At the r²SCAN+SOC level, nickel palladium phosphide (NiPdP) [P6̄2m] (after r2SCAN structural relaxation) shows a ρ₀λ product along a (constant mean free path approximation) of 12.9 ×10⁻¹⁶ Ω m², a product of bulk resistivity and electron mean free path for current along c, with constant mean free path of 12.5 ×10⁻¹⁶ Ω m² and a ρ0λ from the directionally averaged conductivity in the constant-mean-free-path approximation of 12.7 ×10⁻¹⁶ Ω m².
According to PBEsol, L12 Ag₃In (after r2SCAN structural relaxation) has a ρ₀λ product (constant mean free path approximation) of 9.14 ×10⁻¹⁶ Ω m².
At the r²SCAN level, strontium nickel phosphide (SrNi₂P₂) [I4/mmm] (after r2SCAN structural relaxation) shows a ρ₀λ product along a (constant mean free path approximation) of 8.30 ×10⁻¹⁶ Ω m², a product of bulk resistivity and electron mean free path for current along c, with constant mean free path of 25.3 ×10⁻¹⁶ Ω m² and a ρ0λ from the directionally averaged conductivity in the constant-mean-free-path approximation of 10.7 ×10⁻¹⁶ Ω m².
At the PBEsol level, strontium zinc antimonide (SrZnSb₂) [Pnma] (r2SCAN-relaxed structure, b < c < a) (remark: without dispersion, so weakly bound layers or chains may lie too far apart; its Fermi surface is small, so slight doping could change this greatly) shows a ρ₀λ product along a (constant mean free path approximation) of 393 ×10⁻¹⁶ Ω m², a ρ₀λ product along b (constant mean free path approximation) of 113 ×10⁻¹⁶ Ω m², a product of bulk resistivity and electron mean free path for current along c, with constant mean free path of 249 ×10⁻¹⁶ Ω m² and a ρ0λ from the directionally averaged conductivity in the constant-mean-free-path approximation of 195 ×10⁻¹⁶ Ω m².